DFT results

compound, case, functional, remark, ¹⁷O NMR quadrupolar coupling parameter C_Q [MHz]
a-InGaZnO4 (cooling rate 270 K/ps), "O atom (bonded to 3 In and 1 Zn; 3.90 Å from the defect) at an O vacancy holding two H (charge 0; as two H on metals; the missing O was bonded to 1 In, 1 Ga and 2 Zn; nearest metals Ga at 1.8 Å, Zn at 2.0 Å, In at 2.2 Å, Zn at 2.3 Å and In at 3.6 Å)", LAK on r2SCAN geometries, such values missed their lab check; a learned potential made the glass, 2.26